Calculated properties

Within TPSS, Pd4Al7Co [Fd-3m] (far pair) is found to have a density of states within about 0.4 eV of the Fermi level of 0.452 states/eV per atom, a spin polarisation near the Fermi level of -21.06 %, a net spin moment of the cell of 3.064 μB and a largest spin moment on one atom of 1.662 μB.